Q: What does r2SCAN give for trigonal Al1 La1 O6 W1 (P312) (remark: doubtful: two programs disagree under PBEsol)?
A: The birefringence (extraordinary less ordinary index) is -0.039.